First-principles data

Compound & Space group & System & Theory & Remark & Formation energy per atom [eV atom⁻¹] & experiment \\
\hline
TlAgCdS2 & P2/c & - & HSE06 hybrid DFT & - & -0.40 & - \\
VNbCN & C2/m & - & DFT-LDA & doubtful: it includes the strain energy of another functional's geometry & -1.12 & - \\
W5Cu & P4/mmm & - & SevenNet-l3i5 (machine-learned potential) & - & 0.19 & - \\
Ti4GaSn & P-6m2 & - & AM05 & doubtful: it includes the strain energy of another functional's geometry & -0.41 & - \\
Nb2PbC & P63/mmc & - & r2SCAN meta-GGA & - & -0.39 & - \\
In2B2PSb3 & P-4m2 & - & PET-OMat-S (machine-learned potential) & - & 0.27 & - \\
Sn8GePb7 & P-4 & - & PET-OMat-S (machine-learned potential) & - & 0.15 & - \\
Sn6GeSi5 & P3m1 & - & DFT (PBEsol) & doubtful: it includes the strain energy of another functional's geometry & 0.15 & - \\
HgZnTe2 & P3m1 & - & DFT-LDA & - & -0.25 & - \\
In3GaP3As & Amm2 & - & r2SCAN meta-GGA & - & -0.37 & - \\
Cs2KMoBrCl5 & I4mm & - & HSE06 hybrid DFT & doubtful: it includes the strain energy of another functional's geometry & -1.73 & - \\
La2Li3AlGe4 & P-4m2 & - & PET-OMat-S (machine-learned potential) & - & -0.63 & - \\
GeO & Pmma & - & r²SCAN+D3(BJ) & - & -1.06 & GeO (phase not stated): formation enthalpy -261.9 kJ/mol (298 K) \\
CaIn2GeO6 & R-3 & R-3-type order, 20% pairs of dissimilar atoms & MACE-MPA-0 (machine-learned potential) & - & -2.00 & - \\
Ta2Ni2GeSi & Pmc21 & - & DFT (PBEsol) & - & -0.63 & - \\
BaAgPTe4 & I-4 & - & HSE06 hybrid DFT & - & -0.50 & - \\
Pd2Se3 & R-3 & - & MS-PBEl & - & -0.25 & - \\
UPdGe & P-62m & - & SevenNet-0 (machine-learned potential) & - & -0.42 & - \\
Au2Al3 & P-3m1 & - & PET-OMAD-S (machine-learned potential) & - & -0.35 & - \\
CoPt3Fe12 & P4/mmm & - & r2SCAN meta-GGA & doubtful: it includes the strain energy of another functional's geometry & -0.16 & - \\
Rh2CoAl3 & P4/mmm & - & OFR2 & doubtful: it includes the strain energy of another functional's geometry & -0.91 & - \\
FeCo4Cu3 & Pmmm & - & DFT-LDA & doubtful: it includes the strain energy of another functional's geometry & 0.15 & - \\
Rh8Li3ZnGe4 & I4/mmm & - & MACE-MPA-0 (machine-learned potential) & - & -0.49 & - \\
CuSiSbS & R3m & - & RPA@r²SCAN & - & -0.27 & - \\